At the HSE06 level, the In4Ni2Mg (11-20) surface (R-3m) (10.7 Å film) shows a work function Φ of 4.16 eV.